Formula, Space group, Method, Result
monoclinic Co2Ni8Pd, "C2/m, no. 12", r2SCAN, "electrons per atom (filled shells, Co 3d) 7.7; band centre from the Fermi level (filled shells, Co 3d) -2.99 eV; electrons per atom (filled shells, Ni 3d) 8.8; band centre from the Fermi level (filled shells, Ni 3d) -2.29 eV; electrons per atom (filled shells, Pd 4d) 9.3; band centre from the Fermi level (filled shells, Pd 4d) -3.76 eV"
triclinic C22H12Br4FeO2S16, "P1, no. 1", r²SCAN+rVV10, nearest neighbours (H–C) 1.08 Å; nearest neighbours (C–O) 1.22 Å; nearest neighbours (C–C) 1.34 Å; nearest neighbours (C–S) 1.72 Å; nearest neighbours (Fe–Br) 2.35 Å
orthorhombic Sr2GaAsSe5, "Cmc21, no. 36", r²SCAN+rVV10 shifted to the HSE06 gap, calculated onset above band gap 0.58 eV; onset of direct absorption at 10 per μm 2.62 eV; direct absorption at 589 nm 0.00 per μm; efficiency of an ideal solar cell 0.5 μm thick by direct absorption 12.3 %
orthorhombic Ca2ZnBiSb, "Cmc21, no. 36", r²SCAN+rVV10, "electrons per atom (filled shells, Sb 5s) 1.8; band centre from the valence band top (filled shells, Sb 5s) -9.57 eV; electrons per atom (filled shells, Sb 5p) 4.8; band centre from the valence band top (filled shells, Sb 5p) -2.49 eV"
rhombohedral Co3B7O13I, "R3c, no. 161", HSE06, calculated band gap 4.5 eV
orthorhombic Sr2HfTe4, "Pbam, no. 55", r²SCAN+rVV10, field gradient Vzz (Sr) 3.77 ×10²¹ V/m²; field gradient's asymmetry (Sr) 0.91; quadrupole coupling size (Sr) 27.8 MHz; highest NQR line (Sr) 4.30 MHz; field gradient Vzz (Hf) -16.2 ×10²¹ V/m²; field gradient's asymmetry (Hf) 0.09
trigonal Cs3Cd2GeBr9, "P-3m1, no. 164", r²SCAN+rVV10 shifted to the HSE06 gap, refractive index at 589 nm (across c) 2.21; refractive index at 589 nm (along c) 2.22
trigonal Ba2PtZn6, "P-3m1, no. 164", r2SCAN, nearest neighbours (Pt–Zn) 2.59 Å; nearest neighbours (Ba–Zn) 3.31 Å